DFT results

- a-InGaZnO4, O atom (bonded to 2 Ga and 1 Zn; 3.91 Å from the defect) at an O vacancy (charge 0; the missing O was bonded to 2 In and 1 Ga; nearest metals In at 1.4 Å, Ga at 1.7 Å, In at 2.2 Å, Ga at 3.7 Å and Ga at 3.7 Å): HSE06 on r²SCAN geometries (remark: such values missed their lab check; a learned potential made the glass) C_Q (e²qQ/h) of ¹⁷O 5.21 MHz